First-principles data

When Lu2CI2 (space group P-3m1, trigonal) is calculated with r²SCAN+rVV10, the electron density-of-states effective mass is 1.7 mₑ, the conduction band effective density of states Nc at room temperature is 5.5e+19 cm⁻³, the energy of the next conduction band above the lowest one is 3.18 eV, the hole effective mass mp* is 0.63 mₑ, the m*_DOS,h is 1.3 mₑ and the effective density of states in the valence band at room temperature is 3.5e+19 cm⁻³.